Computed values

* Ga₂Al₂P₃As (112̄0) in No. 156, 7.8 Å film: HISS+SOC calculated band gap 2.77 eV